Calculated properties

1. reaction chd* → cyclo[CH2CHCHCHCHCH]* + H* on Ru(0001) precovered with 1.3 cod per nm², 1.59 nm² cell, chd: 1,3-cyclohexadiene, cod: 1,5-cyclooctadiene: RPBE//rev-vdW-DF2 (remark: the clean surface's cell may differ in width) ΔΔE_TS (covered − clean, each vs. gas phase) 0.47 eV